Au1 Bi2 Cu3 Sn2 in #156, V_Bi[0] center (next to 3 Au and 3 Cu), 32-atom cell by SOGGA => density of states within about 0.4 eV of the Fermi level 0.410 states/eV per atom
WVS3Se in Imm2 by PBEsol+DMFT => largest lasting moment of a d shell in the paramagnet 0.502 μB, largest instantaneous moment of a d shell 1.832 μB